DFT results

| formula | case | theory | electronic density of states near the Fermi level (within about 0.2 eV) [states/eV per atom] | E_strain [meV/atom] | mean in-plane normal stress in the tension-positive convention [GPa] |
|---|---|---|---|---|---|
| Cr3Si-type Nb3Si | +1% (001) biaxial strain | mBEEF | 1.267 | 3.125 | 3.330 |